Calculated properties

Compound & Space group & System & Theory & Remark & Result \\
\hline
monoclinic hafnium(IV) oxide & P21/c & Al_Hf, total magnetization (μB): 1 for q = 0, 0 for q = -1 & DD-r2SCAN & the same atoms are lower as another defect; the host also self-traps holes; from an extrapolated curve; such barriers missed their lab check, and real ones can be far lower & hole capture barrier Eb (classical, CCD, initial charge state q = -1) 0.00 eV; non-radiative hole-capture barrier by Marcus theory, starting from charge state -1 0.00 eV \\
bare Ru(0001) & - & (1-ethyl-1,4-cyclohexadiene)(ethylbenzene)ruthenium adsorbed on a full inhibitor layer of aniline (bound by aniline → C6H6N* + ½ H2; 1.9 per nm²), less one molecule per cell,, 1.57 nm² cell & r2SCAN+rVV10 & not checked against measurements & molecular ΔE_ads (negative for binding) -3.04 eV \\
4H-SiC & P63mc & Gd on C's site, on the 2a site with 4 Si neighbours at a mean 1.89 Å & r²SCAN & - & shortest Gd–Si bond length, q = +2 2.38 angstrom; Gd displacement from the ideal lattice site, charge state +2 0.98 angstrom; shortest Gd–Si bond length, q = +1 2.37 angstrom; Gd displacement from the ideal lattice site, charge state +1 0.95 angstrom; shortest Gd–C bond length, q = 0 2.44 angstrom; Gd displacement from the ideal lattice site, charge state 0 0.94 angstrom \\
amorphous InGaZnO4 of low density (5.53 g/cm³) & - & O atom (bonded to 1 In and 2 Zn; 3.50 Å from the defect) at interstitial H (charge -1; as H on metal; nearest metals Zn at 1.6 Å, Zn at 1.7 Å, Zn at 2.5 Å, Zn at 2.9 Å and Zn at 3.1 Å) & r²SCAN & such values missed their lab check; a learned potential made the glass; usually not the lowest form at this charge; includes a lasting rearrangement of the glass & C_Q(¹⁷O) 4.99 MHz; EFG tensor asymmetry 0.25 \\
antipolar orthorhombic (Pbca) ZrO2 with Al on 6.25% of the cation sites, Gd on 6.25% of the cation sites and compensating vacancies on 3.12% of the O sites & - & stress-free, one quasi-random Zr28Al2Gd2O62 cell & r2SCAN+rVV10 & - & volume/cation 33.64 Å³ \\
Br-adsorbed Ir(111) (θ = 5.2 Br/nm², initially adsorbate-free surface) & - & reaction 1/2 Br2(g) → Br(surface), 0.76 nm² surface cell & rev-vdW-DF2//r2SCAN+rVV10 & r2SCAN+rVV10 missed its lab check & mean differential reaction energy over the range from zero to this coverage -1.70 eV; mean energy change of the reaction on going from 3.9 nm⁻² to this coverage -1.61 eV \\
Ca/Si co-substituted wurtzite AlN with cation-site fractions of 16.7% Ca and 16.7% Si & - & (0001) film, equibiaxial strain -1%, one SQS realization, cell contents Al32Ca8Si8N48 & LDA & the same calculation in r2SCAN+rVV10 missed its lab check & high-frequency dielectric constant perpendicular to the c axis 4.81; high-frequency dielectric constant parallel to the c axis 4.96 \\
additional O atom in a-TiN & - & in one cell, at the highest saddle of the easiest endless path, with nearby atoms Ti 1.90, Ti 1.95, Ti 1.97, Ti 2.13 Å away, without zero-point energy & RPBE on rescaled r2SCAN geometries & not checked against measurements; a most stable site has a host atom moved to another place, and a lower one may have been missed; for H in metallic glasses such barriers are mostly above the measured ones; a learned potential made the glass & diffusion barrier 3.32 eV \\
RhAl(110) slab with one In atom substituted at the Rh site 4.3 Å below its Al/Rh-terminated surface & - & - & rev-vdW-DF2 & this method missed its lab check on pure metals & In-on-Rh defect formation energy E_f (chemical potentials: gas-phase InH3 − 3/2 H2 for In, elemental solid for Rh) 1.84 eV \\
H2 on Ni-terminated δ-Ni2Si(100), indexed with b < a < c & - & - & rev-vdW-DF2 & - & adsorption zero-point energy difference, adsorbed minus free state 0.12 eV; total net Bader charge summed over the adsorbate atoms -0.02 e; change in work function due to adsorption of one adsorbate per 1.05 nm² -0.20 eV; top harmonic vibrational frequency of the adsorbed species 3011 cm-1 \\
Ce-doped polar orthorhombic Hf0.5Zr0.5O2 (Pca2₁) with Ce on 18.8% of cation sites & - & σ = 0, single SQS configuration, Hf13Zr13Ce6O64 & r2SCAN+rVV10 & not checked against measurements & average high-frequency dielectric constant ε∞ 5.29 \\
gas-phase dissociative electron attachment e⁻ + MoMe(CO)3 → Mo(CO)3⁻ + CH3 & - & - & B2GP-PLYP-D3(BJ)//ωB97X-D3(BJ) & not checked against measurements & thermodynamic energy threshold E_thr at 0 K 0.20 eV \\
otherwise H-covered Si(110) & - & band of the Si-H stretch of SiH3 bonded to Si (one mode per cell) at the reacting site before the step SiH3* → SiH* + H2(g) (at two bonded surface atoms (Si-SiH3 and Si-H)), 1.3 nm² cell & r2SCAN+rVV10 & not checked against measurements; this method's intensities are noisy on Si and Ge, and weak ones by twofold or more & infrared band strength per cell for out-of-plane polarisation 0.3 km/mol \\
tantalum monoarsenide & I41md & free-standing [100] nanowire (d = 0.62 nm), 6 atoms/cell, cell formula Ta3As3 & r²SCAN & not checked against measurements & per-atom excess energy E_exc vs. bulk (0 K) 0.949 eV per atom; excess energy per unit nominal surface area at 0 K 1.36 J/m² \\
bare TiN(100) & - & reaction [C6H6N]* + WCl5 → Cl* + [C6H6N]WCl4 at a full inhibitor layer of aniline (bound by aniline → C6H6N* + ½ H2; 4.5 per nm²), 1.78 nm² cell, gas at 10 Pa & transition-state theory on optB88-vdW//r2SCAN+rVV10 & not checked against measurements; an inhibitor lifts off the surface, over an unknown barrier; from a constrained structure, not a true saddle; with estimated vibrations & log10 of the reaction probability at 400 °C 0.0 \\
perovskite (BaTiO3)_8 containing 1 substitutional Sn at Ti positions & - & R3m, stress-free, axes apc ≤ bpc ≤ cpc & GGA-PBEsol & not checked against measurements; includes local shifts around the defects & mean polar off-centring of titanium along the a axis 0.097 angstrom; b component of the average Ti polar displacement 0.097 angstrom; mean polar off-centring of titanium along the c axis 0.097 angstrom \\